First-principles data

I-42m Cu2HgGeS4(110) on Fddd Sc2S3(001) by r²SCAN+rVV10 with HSE06 band edges => E$_v$(Cu$_2$HgGeS$_4$) - E$_v$(Sc$_2$S$_3$) 0.105 eV, E$_c$(Cu$_2$HgGeS$_4$) - E$_c$(Sc$_2$S$_3$) -0.743 eV
trigonal MgBr$_2$ (0001)/monoclinic LaNbO$_4$ (110) interface, fit 3 by r²SCAN+rVV10 with HSE06 band edges => E$_v$(MgBr$_2$) - E$_v$(LaNbO$_4$) -1.85 eV, E$_c$(MgBr$_2$) - E$_c$(LaNbO$_4$) -1.66 eV
P63/mmc MoTe2(0001) on P63/mmc WS2(0001) by r²SCAN+rVV10 with HSE06 band edges => E$_v$(MoTe$_2$) - E$_v$(WS$_2$) 0.161 eV, E$_c$(MoTe$_2$) - E$_c$(WS$_2$) -0.134 eV
cubic PbSe (110)/orthorhombic GdAlO$_3$ (100) interface, fit 2 by r²SCAN+rVV10 with HSE06 band edges (remark: 4f levels left out) => E$_v$(PbSe) - E$_v$(GdAlO$_3$) 3.19 eV, E$_c$(PbSe) - E$_c$(GdAlO$_3$) -3.33 eV
P4/nmm BaHBr(101) on P63/mmc MoSe2(0001) by r²SCAN+rVV10 with HSE06 band edges => E$_v$(BaHBr) - E$_v$(MoSe$_2$) -0.861 eV, E$_c$(BaHBr) - E$_c$(MoSe$_2$) 1.82 eV
cubic ZnGa$_2$O$_4$ (111)/rhombohedral ZrCl$_2$ (0001) interface by r²SCAN+rVV10 with HSE06 band edges => E$_v$(ZnGa$_2$O$_4$) - E$_v$(ZrCl$_2$) -1.10 eV, E$_c$(ZnGa$_2$O$_4$) - E$_c$(ZrCl$_2$) 1.95 eV
orthorhombic LiC (101)/monoclinic B$_4$C (010) interface by r²SCAN+rVV10 with HSE06 band edges => E$_v$(LiC) - E$_v$(B$_4$C) -1.96 eV, E$_c$(LiC) - E$_c$(B$_4$C) -1.10 eV
I-42m Cu2CdSnTe4(101) on Pnma GeSe(001) by r²SCAN+rVV10 with HSE06 band edges => E$_v$(Cu$_2$CdSnTe$_4$) - E$_v$(GeSe) -0.00773 eV, E$_c$(Cu$_2$CdSnTe$_4$) - E$_c$(GeSe) -0.827 eV
I41/amd YVO4(100) on I41/amd LuVO4(100) by r²SCAN+rVV10 with HSE06 band edges => E$_v$(YVO$_4$) - E$_v$(LuVO$_4$) -0.263 eV, E$_c$(YVO$_4$) - E$_c$(LuVO$_4$) -0.230 eV
P6322 BaAl2O4(0001) on P-4m2 HgCdTe2(100) [zincblende (110)] by r²SCAN+rVV10 with HSE06 band edges => E$_v$(BaAl$_2$O$_4$) - E$_v$(HgCdTe$_2$) -2.80 eV, E$_c$(BaAl$_2$O$_4$) - E$_c$(HgCdTe$_2$) 2.41 eV
I-42d AgGaSe2(101) on F-43m TiNiSn(110) by r²SCAN+rVV10 with HSE06 band edges => E$_v$(AgGaSe$_2$) - E$_v$(TiNiSn) -0.799 eV, E$_c$(AgGaSe$_2$) - E$_c$(TiNiSn) -0.00556 eV
cubic Si (111)/orthorhombic Si$_2$N$_2$O (010) interface by r²SCAN+rVV10 with HSE06 band edges => E$_v$(Si) - E$_v$(Si$_2$N$_2$O) 2.36 eV, E$_c$(Si) - E$_c$(Si$_2$N$_2$O) -3.18 eV
rhombohedral FeBO$_3$ (0001)/antifluorite Na$_2$Te (111) interface by r²SCAN+rVV10 with HSE06 band edges => E$_v$(FeBO$_3$) - E$_v$(Na$_2$Te) -2.68 eV, E$_c$(FeBO$_3$) - E$_c$(Na$_2$Te) -1.66 eV
Fd-3m La2Sn2O7(100) on P-4m2 Si3Ge(110) [diamond structure (100)] by r²SCAN+rVV10 with HSE06 band edges => E$_v$(La$_2$Sn$_2$O$_7$) - E$_v$(Si$_3$Ge) -3.27 eV, E$_c$(La$_2$Sn$_2$O$_7$) - E$_c$(Si$_3$Ge) 0.349 eV
Fm-3m Mg2Si(110) on P63mc BeO(11-20), fit 2 by r²SCAN+rVV10 with HSE06 band edges => E$_v$(Mg$_2$Si) - E$_v$(BeO) 4.97 eV, E$_c$(Mg$_2$Si) - E$_c$(BeO) -4.09 eV
tetragonal TeO$_2$ (100)/rhombohedral RbHoO$_2$ (10$\bar{1}$4) interface, fit 2 by r²SCAN+rVV10 with HSE06 band edges (remark: 4f levels left out) => E$_v$(TeO$_2$) - E$_v$(RbHoO$_2$) -0.529 eV, E$_c$(TeO$_2$) - E$_c$(RbHoO$_2$) -1.47 eV
cubic BaF$_2$ (111)/orthorhombic La$_2$TiO$_5$ (001) interface by r²SCAN+rVV10 with HSE06 band edges => E$_v$(BaF$_2$) - E$_v$(La$_2$TiO$_5$) -2.63 eV, E$_c$(BaF$_2$) - E$_c$(La$_2$TiO$_5$) 1.11 eV
Ge(111) [Fd3̄m] with a Cs₂PtCl₆(111) [Fm3̄m] overlayer by r²SCAN+rVV10 with HSE06 band edges => E$_v$(Cs$_2$PtCl$_6$) - E$_v$(Ge) -1.21 eV, E$_c$(Cs$_2$PtCl$_6$) - E$_c$(Ge) 1.28 eV
cubic SrF$_2$ (111)/hexagonal Li$_3$P (0001) interface by r²SCAN+rVV10 with HSE06 band edges => E$_v$(SrF$_2$) - E$_v$(Li$_3$P) -5.42 eV, E$_c$(SrF$_2$) - E$_c$(Li$_3$P) 2.37 eV
I41/a CaZnF4(001) on Pm-3m Sr3BiN(100) by r²SCAN+rVV10 with HSE06 band edges => E$_v$(CaZnF$_4$) - E$_v$(Sr$_3$BiN) -7.34 eV, E$_c$(CaZnF$_4$) - E$_c$(Sr$_3$BiN) -0.240 eV
cubic Ge (110)/ferroelectric orthorhombic HfO$_2$ (110) interface by r²SCAN+rVV10 with HSE06 band edges => E$_v$(Ge) - E$_v$(HfO$_2$) 4.24 eV, E$_c$(Ge) - E$_c$(HfO$_2$) -1.13 eV; vs measured: the interface of Ge with HfO2: valence band offset = 3 eV (Ge's edge is the higher, MOCVD film, internal photoemission), conduction band offset = 2 eV (HfO2's edge is the higher, film, oxide grown by MOCVD, internal photoemission)
tetragonal SrHCl (001)/tetragonal La$_2$O$_2$Te (101) interface by r²SCAN+rVV10 with HSE06 band edges => E$_v$(SrHCl) - E$_v$(La$_2$O$_2$Te) -3.78 eV, E$_c$(SrHCl) - E$_c$(La$_2$O$_2$Te) -1.35 eV
Fm-3m Mg2Ge(111) on P63/mmc MoSe2(0001) by r²SCAN+rVV10 with HSE06 band edges => E$_v$(Mg$_2$Ge) - E$_v$(MoSe$_2$) 1.13 eV, E$_c$(Mg$_2$Ge) - E$_c$(MoSe$_2$) 0.147 eV
rhombohedral RbTbS$_2$ (10$\bar{1}$4)/trigonal ZrSe$_2$ (0001) interface by r²SCAN+rVV10 with HSE06 band edges (remark: 4f levels left out) => E$_v$(RbTbS$_2$) - E$_v$(ZrSe$_2$) 0.113 eV, E$_c$(RbTbS$_2$) - E$_c$(ZrSe$_2$) 2.39 eV
cubic Xe (110)/cubic NbRuSb (110) interface, fit 3 by r²SCAN+rVV10 with HSE06 band edges => E$_v$(Xe) - E$_v$(NbRuSb) -4.07 eV, E$_c$(Xe) - E$_c$(NbRuSb) 1.90 eV
orthorhombic Y$_3$TaO$_7$ (010)/c-BN (110) interface by r²SCAN+rVV10 with HSE06 band edges => E$_v$(Y$_3$TaO$_7$) - E$_v$(BN) 0.403 eV, E$_c$(Y$_3$TaO$_7$) - E$_c$(BN) -0.324 eV
4H SiC(112̄0) with a Cu₂ZnGeS₄(001) [I4̄2m] overlayer by r²SCAN+rVV10 with HSE06 band edges => E$_v$(Cu$_2$ZnGeS$_4$) - E$_v$(SiC) 0.206 eV, E$_c$(Cu$_2$ZnGeS$_4$) - E$_c$(SiC) -1.27 eV
Fm-3m Li2Se(110) on F-43m LiAlGe(110), fit 2 by r²SCAN+rVV10 with HSE06 band edges => E$_v$(Li$_2$Se) - E$_v$(LiAlGe) -2.64 eV, E$_c$(Li$_2$Se) - E$_c$(LiAlGe) 0.708 eV
tetragonal InGaAs$_2$ (100) [zincblende (110)]/rhombohedral MgTiO$_3$ (10$\bar{1}$4) interface by r²SCAN+rVV10 with HSE06 band edges => E$_v$(InGaAs$_2$) - E$_v$(MgTiO$_3$) 3.73 eV, E$_c$(InGaAs$_2$) - E$_c$(MgTiO$_3$) -0.981 eV
trigonal MgI$_2$ (0001)/orthorhombic RuGa$_2$ (001) interface by r²SCAN+rVV10 with HSE06 band edges => E$_v$(MgI$_2$) - E$_v$(RuGa$_2$) -3.04 eV, E$_c$(MgI$_2$) - E$_c$(RuGa$_2$) 0.506 eV
rhombohedral Al$_2$O$_3$ (0001)/monoclinic Te$_2$O$_5$ (10$\bar{1}$) interface by r²SCAN+rVV10 with HSE06 band edges => E$_v$(Al$_2$O$_3$) - E$_v$(Te$_2$O$_5$) 0.253 eV, E$_c$(Al$_2$O$_3$) - E$_c$(Te$_2$O$_5$) 5.11 eV
PbFCl-type LaSF (001)/cubic SnTe (100) interface by r²SCAN+rVV10 with HSE06 band edges => E$_v$(LaSF) - E$_v$(SnTe) -2.62 eV, E$_c$(LaSF) - E$_c$(SnTe) -0.523 eV